Simulation summary

HgGe(PO4)2 (C2/m, #12) was studied in DFT (r2SCAN), where its V_zz(Hg) equals -52.4 ×10²¹ V/m², its EFG asymmetry (Hg) equals 0.31, its abs(C_Q) for Hg equals 491 MHz and its highest NQR transition frequency for Hg equals 249 MHz. Within DFT (r2SCAN), the Mössbauer hyperfine parameters of 197Au in Pd4Cu3Au2 (C2/m, #12) is found to have a QS(Au) of -0.65 mm/s, a V_zz(Au) of -5.44 ×10²¹ V/m² and an EFG asymmetry (Au) of 0.91. Ni6GaSi (P4/mmm, #123) was studied in r2SCAN+SOC, where its magneto-crystalline anisotropy energy density K_MCA equals -0.0072 MJ/m³. Within DFT (r2SCAN), the 193Ir Mössbauer spectrum of Ba3SrIr2O9 (C2/c) is found to have a QS(Ir) of 3.35 mm/s, a V_zz(Ir) of 21.6 ×10²¹ V/m² and an EFG asymmetry (Ir) of 0.16. Within r2SCAN with HSE06 band edges, S on the O site (S_O) in Cd5OS4 (I-4m2, #119) (in the growth that favours it most) (remark: Its formation energy is below zero at every Fermi level, so either the crystal takes up this defect in bulk, or a competing phase that would limit it isn't listed) is found to have an E_form at the VBM (q = +1) of -0.42 eV and an E_form at the VBM (q = 0) of -0.25 eV. Within DFT (r2SCAN), a random alloy of Mg0.938Cr0.062O (Fm-3m) is found to have an energy of mixing of 11.2 meV atom⁻¹, an alloy interaction parameter of 0.381 eV per shared site, a total spin moment per atom of 0.00 μ_B/atom and a relative volume deviation from Vegard's law of 0.4 %. Hf6SnBi (Pm-3, #200) was studied in DFT (r2SCAN), where its real part of the relative permittivity at 633 nm equals -0.50. Within hybrid DFT (HSE06), Zr substituting for La (Zr_La) in a-LaSiO (atomic ratio La:Si:O = 18.2:18.2:63.6) (remark: this method missed its lab check; a learned potential made the glass) is found to have a standard deviation of the site distribution of vertical levels for the -1 to 0 transition, referenced to the valence band top of 1.36 eV. Within r2SCAN+rVV10, the 197Au Mössbauer spectrum of PtAu2Sb6 (P-31m) is found to have a QS(Au) of -0.14 mm/s, a V_zz(Au) of -1.30 ×10²¹ V/m² and an EFG asymmetry (Au) of 0.00. RbNaN4 (I41/amd) was studied in DFT (r2SCAN), where its energy above the convex hull equals 25 meV atom⁻¹. Positive charge carriers (holes) in silicon carbide (P3m1, #156) was studied in r2SCAN+SOC, where its Seebeck coefficient at 600 K and a carrier concentration of 1e+20 cm⁻³ equals 294 μV K⁻¹. Mn2Ni5Pt (Pbam, #55) was studied in r2SCAN+SOC, where its magneto-crystalline anisotropy energy density K_MCA equals 0.54 MJ/m³, its E_MAE equals 0.045 meV per magnetic atom, its μ₀H_K equals 0.99 T, its magnetic hardness parameter κ equals 0.60 and its upper limit of the energy product equals 367 kJ/m³. Within r2SCAN+rVV10 with HSE06 band edges, I on Te's site in sulvanite-type Cu3VTe4 (P-43m) (in the growth that favours it most) (remark: further charges may be stable) is found to have an E_form at the VBM (q = -1) of 2.06 eV. Ti3IrO (I4/mcm) was studied in DFT (r2SCAN), where its V_zz(Ir) equals -3.89 ×10²¹ V/m², its EFG asymmetry (Ir) equals 0.08, its abs(C_Q) for Ir equals 76.7 MHz and its highest NQR transition frequency for Ir equals 38.4 MHz. Na4ScU3N8 (R-3m, #166) was studied in DFT (r2SCAN), where its depth of the other spin channel's band edge below the valence band maximum equals 1.06 eV and its onset of opposite-spin states above the bottom of the conduction band equals 0.10 eV. Within hybrid DFT (HSE06), the Mg–vacancy complex (Mg_Al–V_Al) in rhombohedral perovskite lanthanum aluminum oxide (remark: a level of Mg_Al–v_Al may be missing; shallow levels aren't counted) is found to have a q_min (most negative stable charge) of -4 e. a-SiAlLaOx (Si:Al:La = 48:29:23) was studied in r2SCAN+U with HSE06's shift (remark: a learned potential made the glass), where its calculated Tauc gap equals 6.386 eV and its real part of the refractive index at 633 nm equals 1.668. cubic pyrochlore Cd2Re2O7 was studied in PBE+D3, where its net magnetic moment μ equals 0.00 μ_B/atom. C24H12B2N4S4 (P-1, #2) was studied in r2SCAN+rVV10 shifted to the HSE06 gap, where its index of refraction n for 589 nm light equals 2.56. MnIr5 (Amm2) was studied in r2SCAN+SOC, where its μ_orb of Mn (spins ∥ [0 1 0.54]) equals 0.079 Bohr magnetons. Cl on O's site in B-Nb2O5 (C2/c) (site 8f at 0.11 0.45 0.97) was studied in r2SCAN with HSE06 band edges (remark: further charges may be stable), where its ε(+1/0) − E_v equals 3.52 eV and its E_c − ε(+1/0) equals 0.55 eV. Within r2SCAN+SOC, positive charge carriers (holes) in CdIn4P4Se (R3m, #160) (remark: The undoped crystal's own electrons and holes change the coefficient by 10 μV/K or more up to 10¹⁸ per cm³ at 900 K, and the second set's often at heavier doping and lower temperature too. Those values hang on the gap, and on giving electrons and holes the same relaxation time. r2SCAN usually makes a gap too narrow. HSE06 gives these bands a gap of 1.24 eV) is found to have a maximum power factor divided by relaxation time at 300 K with a Seebeck coefficient magnitude of at least 100 μV/K of 5.2 ×10¹⁰ W/(m K² s). Within GW (G0W0 from HSE06), AgCuCdGeSe4 (I-4, #82) is found to have a calculated band-gap energy of 1.13 eV. VNiPt2 (Pmmn, #59) was studied in DFT (r2SCAN), where its V_zz(Pt) equals -5.55 ×10²¹ V/m² and its EFG asymmetry (Pt) equals 0.48.